Relaxed structures from a DFT study of interstitial H in amorphous In-Sn oxide (In:Sn = 9:1)

They can include metastable forms and reference structures, such as a clean host or a free molecule. Learned potentials proposed many of the starting structures, and made any amorphous part.

A periodic cell (HIn54O93Sn6, charge -1), relaxed in HSE06:
154
Lattice="12.6085 0 0 0 12.6085 0 0 0 12.6085" pbc="T T T"
In 6.182 1.651 0.041
O 12.181 8.552 0.098
O 9.274 9.563 0.127
O 10.133 6.643 0.42
O 5.883 11.032 0.469
In 12.262 6.271 0.632
In 4.207 9.747 0.738
O 0.087 11.822 0.688
In 5.887 4.69 0.783
In 1.054 9.837 0.846
O 2.701 11.131 0.76
In 11.867 2.832 0.936
In 2.468 0.577 1.036
In 8.368 11.206 0.964
O 9.788 3.886 1.203
O 7.464 0.396 1.425
O 4.625 0.947 1.437
O 2.164 6.385 1.494
In 10.622 8.678 1.557
O 1.223 2.255 1.675
In 2.216 4.212 1.733
In 8.674 2.19 1.807
O 6.645 2.952 1.759
O 12.559 4.633 1.896
In 6.942 8.08 1.937
O 4.74 8.179 2.011
In 9.236 5.71 2.058
O 10.774 1.392 2.187
O 4.28 4.254 2.157
O 7.059 5.867 2.263
Sn 5.824 12.171 2.322
O 12.111 9.928 2.525
O 9.786 11.311 2.502
In 11.759 12.036 2.543
O 8.969 7.879 2.605
O 11.872 7.177 2.653
O 2.142 9.204 2.769
O 7.17 10.523 2.776
Sn 3.032 7.427 2.922
O 1.972 0.18 3.085
O 4.568 10.876 3.159
In 5.09 2.659 3.299
O 8.868 2.705 3.833
O 6.122 0.821 3.891
In 1.139 2.01 3.911
O 1.812 4.055 3.855
In 12.297 5.355 3.902
In 0.281 8.708 4.044
In 2.712 11.091 4.038
O 9.975 5.627 4.054
In 6.005 5.969 4.125
O 6.704 8.041 4.089
O 1.511 6.91 4.234
In 8.706 10.956 4.229
H 3.608 2.154 4.329
O 12.2 0.359 4.379
In 10.497 1.604 4.451
O 4.072 6.649 4.489
O 11.869 3.2 4.569
In 5.777 9.805 4.556
In 8.921 7.465 4.731
O 5.756 4.054 4.774
O 9.577 9.348 5.086
O 1.083 10.425 5.116
In 8.819 4.26 5.204
O 9.247 0.054 5.309
In 2.502 5.3 5.376
O 7.631 5.993 5.522
O 3.996 9.709 5.627
O 6.964 11.152 5.59
In 7.074 0.83 5.729
O 11.861 7.972 5.712
O 3.054 12.444 5.86
O 0.37 5.225 6.048
In 0.745 12.258 6.113
O 1.177 1.844 6.166
O 7.743 2.784 6.268
In 3.216 1.868 6.734
In 12.15 3.349 6.703
O 5.344 1.784 6.823
O 3.482 4.067 6.809
In 4.253 8.055 6.849
In 5.821 3.903 6.856
In 10.565 9.168 6.931
O 10.533 1.745 6.95
O 10.149 4.404 6.956
O 11.638 11.526 7.137
O 2.487 6.72 7.181
In 0.411 7.101 7.17
O 9.258 7.417 7.232
O 6.333 8.72 7.15
O 5.114 6.219 7.333
In 3.604 11.091 7.359
Sn 9.826 12.464 7.366
O 7.798 0.24 7.681
In 7.19 6.869 7.671
In 7.156 10.592 7.737
O 9.252 10.531 7.785
In 8.855 2.977 7.995
O 7.436 4.749 8.05
O 1.73 11.782 8.077
O 12.12 8.836 8.303
O 3.438 9.263 8.331
In 10.152 5.955 8.374
O 5.388 11.608 8.386
Sn 3.545 5.495 8.503
In 5.69 1.081 8.806
O 12.506 3.247 8.77
O 3.56 1.513 8.907
O 12.137 6.253 8.871
In 0.043 10.83 8.918
O 4.877 4.176 9.2
O 10.108 0.223 9.335
O 7.21 2.414 9.347
O 2.25 4.477 9.581
In 11.566 1.752 9.736
O 9.734 2.77 9.85
O 7.033 6.735 9.806
In 2.339 0.188 10.011
O 3.557 7.052 10.011
O 7.485 10.312 9.956
O 0.244 0.076 10.104
In 6.732 4.393 10.113
In 0.298 4.778 10.227
O 9.551 5.424 10.207
O 9.893 8.2 10.302
Sn 3.041 9.193 10.301
O 1.114 9.566 10.271
In 8.496 1.009 10.512
In 12.082 8.234 10.52
O 11.23 10.472 10.533
O 3.536 11.193 10.457
Sn 9.289 10.07 10.741
O 6.327 0.445 10.841
In 5.674 11.108 10.804
In 3.424 3.202 10.869
In 5.649 7.357 11.127
O 4.908 9.228 11.193
O 0.63 6.57 11.357
In 8.68 6.878 11.44
O 2.692 1.382 11.674
O 5.341 3.281 11.708
In 9.592 3.883 11.663
O 9.214 11.943 11.712
In 11.458 12.191 11.734
O 11.313 1.627 11.861
O 11.729 4.281 11.868
O 7.603 4.963 11.948
In 2.708 6.42 12.015
O 8.296 2.177 12.217
O 2.281 4.346 12.232
O 4.739 6.048 12.343
O 2.649 8.603 12.304
O 7.156 7.868 12.518
